{"compound": "gamma-TeO2", "space_group": "P212121", "system": "+2.4% uniaxial strain along [100], other dimensions held", "method": "DFT-PBE", "avg. NN distance rNN [Å]": 1.898, "distance from tellurium to the closest atom in its first coordination shell [Å]": 1.882, "maximum distance from Te to its first-shell neighbors [Å]": 2.208}